1. Ru$_{2}$TaTi in No. 51, under biaxial strain of +0.5% in the (010) plane: OFR2 N(E) within ~0.2 eV of E$_{F}$ 0.621 states/eV per atom